* oxidation by aqueous H2O2 of the Si–Si bond in silicon modeled as a SiH(SiH3)(OH)–SiH3 cluster, oxidation by a one-step mechanism, 1 mol dm⁻³ etchant, 3 explicit water molecules added: r2SCAN-D4/SMD//B3LYP-D4 (remark: this method missed its lab check) ΔG of the reactant complex vs. separated reactants (25 °C) 17.6 kJ mol⁻¹, Gibbs energy of the transition state relative to the separated reactants (2 Si-O bonds form, Si-Si breaks, O-O breaks and 2 H transfers, 25 °C) 63.5 kJ/mol, relative free energy of the product complex (PC) at 25 °C, with the sum of the isolated reactants set to zero -503.6 kJ mol⁻¹
* bare ruthenium(0001), reaction Ru(chd)(CO)3 → Ru(chd)(CO)2* + CO* (Ru(chd)(CO)3 = tricarbonyl(1,3-cyclohexadiene)ruthenium) at a full inhibitor layer of 3-hexyne (bound by hexyne → C6H9* + ½ H2; 3.2 per nm²), at a gas pressure of 10 Pa, in a 1.57 nm² simulation cell: transition-state theory on optB88-vdW//r2SCAN+rVV10 (remark: not checked against measurements; a higher saddle may lie on the way; from a constrained structure, not a true saddle; with estimated vibrations) lg(r_net / s⁻¹) per site, competing pathways excluded, T = 150 °C -16.8, lg(r_net / s⁻¹) per site, competing pathways excluded, T = 250 °C -14.4, lg(r_net / s⁻¹) per site, competing pathways excluded, T = 350 °C -13.8